## Al5P3Se3 (space group Pmm2)
rSCAN results
energy of formation: -0.9 eV per atom

## CdK2Se4Si (space group I-42m), keeping the K2CdSiTe4 lattice
DD-RSH-CAM results
theoretical band gap: 3.5 eV

## Ge2Hf3SiW3 (space group P-62m), keeping the Ti3W3Ge2Si lattice
rev-vdW-DF2 results
density of states within about 0.2 eV of the Fermi level: 0.831 states/eV per atom

## GeHf4Si3 (space group Pm)
AM05 results
energy of formation: -0.9 eV per atom

## B2GaNP2 (space group P3m1)
PET-MAD-S 1.6 (machine-learned potential) results
volume: 12 Å³ per atom

## Mo2Ta (space group Cmmm)
DFT-LDA results
remark: doubtful: it includes the strain energy of another functional's geometry
energy of formation: -0.1 eV per atom

## Al2S3 (space group C2/m), -3% isotropic strain within the (001) plane
MACE-MPA-0+D3(BJ) (machine-learned potential) results
volume: 21 Å³ per atom

## CaMgO6WZn (space group R3)
DFT (r2SCAN) results
volume: 12 Å³ per atom